Calculations on YMoB4 (Pbam) with r²SCAN+rVV10 yield a formation energy from the elements of -0.69 eV per atom.

With DFT (r2SCAN), we obtain for Nd4 O7 Pd1 (P-1, No. 2) a formation energy from the elements of -3.16 eV per atom.

With rev-vdW-DF2, we obtain for As2 Ge3 Te6 (R-3m, No. 166) a formation energy from the elements of -0.05 eV per atom.

Calculations on ordered Ga₀.₁₂₅Al₀.₈₇₅N (Cm, No. 8) with DFT (r2SCAN) yield a formation energy from the elements of -1.51 eV per atom.

Calculations on spinel Sn₃N₄ with r²SCAN+rVV10 yield a formation energy from the elements of -0.02 eV per atom.

Calculations on F5 Mg1 Mn1 (P-1, No. 2) with r²SCAN+rVV10 yield a formation energy from the elements of -3.25 eV per atom.

With DFT (r2SCAN), we obtain for H1 N1 Na1 O2 P1 (R-3, No. 148) a formation energy from the elements of -1.64 eV per atom.

Calculations on Gd2 Mg1 O6 Pt1 (P2₁/c, No. 14) with DFT (r2SCAN) yield a formation energy from the elements of -2.73 eV per atom.

With DFT (r2SCAN), we obtain for Sr3Ta4O12 (Im-3) a formation energy from the elements of -3.23 eV per atom.

Calculations on Hg1 Ni2 Sc2 (Cmmm, No. 65) with DFT (r2SCAN) yield a formation energy from the elements of -0.48 eV per atom.

Calculations on La4 N1 Zn2 (C2/m, No. 12) with DFT (r2SCAN) yield a formation energy from the elements of -0.61 eV per atom.

Calculations on Er2Rh9B6 (P6/mmm) with DFT (r2SCAN) yield a formation energy from the elements of -0.71 eV per atom.

Calculations on LiTaO2 (P63/mmc) with DFT (r2SCAN) yield a formation energy from the elements of -2.59 eV per atom.

Calculations on B1 N3 Zr4 (C2/m, No. 12) with DFT (r2SCAN) yield a formation energy from the elements of -1.64 eV per atom.

Calculations on Co1 O8 V3 (Iba2, No. 45) with r²SCAN+U yield a formation energy from the elements of -2.22 eV per atom.

With DFT (r2SCAN), we obtain for Cd2 O5 Te1 (C2/c, No. 15) a formation energy from the elements of -1.27 eV per atom.